Crystal & Space group & System & Functional & Remark & Result & experimental value \\
\hline
tetragonal double perovskite Sr$_{2}$GaSbO$_{6}$ & - & - & DFT (PBEsol) & - & static dielectric constant 19.2 & Sr2GaSbO6 (tetragonal): static permittivity = 12.7 (at 1 MHz) \\
SrCa$_{3}$Te$_{2}$S$_{2}$ & Cmmm & biaxially strained by -1.5% in the (001) plane & PET-MAD-S 1.6 (machine-learned potential) & - & volume 28.4 Å³ per atom & - \\
barium strontium titanium oxide BaSr$_{2}$Ti$_{3}$O$_{9}$ & P4/mmm & - & mBEEF & doubtful: it includes the strain energy of another functional's geometry & formation energy -3.42 eV per atom & - \\
BaAuSnGe2 & I4mm & - & WC & - & volume 24.3 Å³ per atom & - \\
CsCl-type AuMg & - & (001) in-plane biaxial strain of +2.25%, no out-of-plane cell relaxation & DFT (PBEsol) & - & lowest optical phonon at the zone centre (negative if imaginary) 183.0 cm⁻¹ & - \\
potassium iridium oxide KIrO$_{2}$ & P6$_{3}$/mmc & - & WC & - & formation energy -0.99 eV per atom & - \\
manganese platinum oxide MnPtO$_{3}$ & R-3 & - & DFT (PBEsol) & - & largest spin moment on one atom 3.919 μB & - \\
YScAl$_{4}$ intermetallic & F-43m & - & DFT-LDA & - & lowest optical phonon at the zone centre (negative if imaginary) 180.3 cm⁻¹ & - \\
hafnium tin oxide HfSnO$_{4}$ & P-42$_{1}$m & (2+2) SL & HSE06+BSE & - & refractive index at 589 nm with excitons 2.051 & - \\
Ca$_{4}$AsPO & I4mm & - & DFT (PBEsol) & - & volume 21.6 Å³ per atom & - \\
V$_{2}$PtS$_{4}$Se$_{2}$ & P3m1 & lattice parameters set to Sn$_{2}$PtS$_{4}$Se$_{2}$ values & r²SCAN+D3(BJ) & - & magnetic moment 0.25 μB per atom & - \\
Co3TlAl2 & P4/mmm & - & HSE12 & - & volume 12.5 Å³ per atom & - \\
Sr$_{6}$AsP$_{3}$ & Cm & - & DFT (PBEsol) & - & density 3.841 g/cm³; mean distance to the nearest neighbour 3.062 Å; lattice constant a 15.93 Å; lattice constant b 5.112 Å; lattice constant c 8.855 Å; β of the conventional cell 123.8 ° & - \\
Ge3SSe2 & C2/c & - & r2SCAN meta-GGA & - & formation energy -0.14 eV per atom & - \\
CuAgHgSnS$_{4}$ & I-4 & - & r2SCAN meta-GGA & - & lowest optical phonon at the zone centre (negative if imaginary) 32.24 cm⁻¹ & - \\
ScRuZn$_{2}$ intermetallic & I4/mmm & - & OFR2 & doubtful: it includes the strain energy of another functional's geometry & formation energy -0.40 eV per atom & - \\